Computed values

Sc2Si3Ge3 in C2/m, no. 12 by DFT-r2SCAN -> mean Sc–neighbor distance (10 nearest neighbors) 2.858 angstrom